First-principles data

According to HSE, a defect pair of a C interstitial and a C interstitial in c-Si (charge -1, spin 1/2, about Cs symmetry, nucleus: Si with 2 C at 1.78 to 1.86 Å and 3 Si at 2.32 to 2.48 Å, 1.86 Å from the atom with the most spin, mean of 2 alike) (remark: the isotropic part lacks core polarization) has a ²⁹Si a_iso of 29.6 MHz and a ²⁹Si anisotropic hyperfine parameter b (with A∥ = a + 2b) of -0.86 MHz.